Computed values

amorphous In-Ga-Zn oxide (In:Ga:Zn = 2:3:1), O atom (neighbours Ga at 1.83 Å (which has 4 O), Zn at 1.89 Å (5 O), In at 2.16 Å (5 O); 2.97 Å from the defect) at an O vacancy (charge 0; the missing O was bonded to 2 In and 1 Ga; nearest metals Ga at 1.5 Å, In at 2.4 Å, In at 2.5 Å, Zn at 2.9 Å and Ga at 2.9 Å) | LAK with a full core hole on r2SCAN geometries (remark: such values missed their lab check; a learned potential made the glass) | shift of the onset of the O K-edge absorption (relative to the same atom without the defect): -0.16 eV | shift of the centroid of the O K-edge absorption (relative to the same atom without the defect): -0.02 eV
amorphous InGaZnO_x (In/Ga/Zn molar ratio 3/2/1), O atom (of a hydroxyl; neighbours Ga at 1.85 Å (which has 4 O), Zn at 2.18 Å (5 O); H at 0.972 Å; 0.97 Å from the defect) at interstitial H (charge +1; as a hydroxyl; nearest metals Ga at 2.4 Å, Zn at 2.5 Å, Ga at 3.1 Å, In at 3.2 Å and Zn at 3.7 Å) | r2SCAN with half a core hole (remark: such values missed their lab check; a learned potential made the glass) | shift of the onset of the O K-edge absorption (relative to the same atom without the defect): 2.38 eV | shift of the centroid of the O K-edge absorption (relative to the same atom without the defect): 1.34 eV
a-InGaZnO₄ (cooling rate 270 K/ps), O atom (neighbours Zn at 1.90 Å (which has 4 O), Zn at 1.95 Å (4 O), In at 2.09 Å (5 O), Zn at 2.09 Å (5 O); 3.29 Å from the defect) at an O vacancy (charge 0; the missing O was bonded to 1 In, 1 Ga and 1 Zn; nearest metals Ga at 1.6 Å, In at 2.4 Å, Zn at 2.5 Å, Zn at 2.8 Å and In at 3.0 Å) | LAK with a full core hole on r2SCAN geometries (remark: such values missed their lab check; a learned potential made the glass; it may ionize in a larger cell) | shift of the onset of the O K-edge absorption (relative to the same atom without the defect): -0.34 eV | shift of the centroid of the O K-edge absorption (relative to the same atom without the defect): 0.11 eV
gallium zinc oxide (amorphous, 5 Ga per 1 Zn), O atom (of a hydroxyl; neighbours Ga at 1.90 Å (which has 4 O), Zn at 1.97 Å (4 O); H at 1.032 Å; 1.03 Å from the defect) at interstitial H (charge +1; as a hydroxyl; nearest metals Ga at 2.3 Å, Zn at 2.3 Å, Ga at 2.7 Å, Ga at 3.0 Å and Ga at 3.6 Å) | LAK with a full core hole on r2SCAN geometries (remark: such values missed their lab check; a learned potential made the glass) | shift of the onset of the O K-edge absorption (relative to the same atom without the defect): 1.06 eV | shift of the centroid of the O K-edge absorption (relative to the same atom without the defect): 1.24 eV